DFT results

formula & system & method & remark & enthalpy of mixing from the two-dimensional end members WMoSe₄ and WMoTe₄ of the same structure type [meV/atom] \\
\hline
WMoTeSe₃ & freestanding sheet & PW91 & doubtful: it includes the strain energy of another functional's geometry & 9.116 \\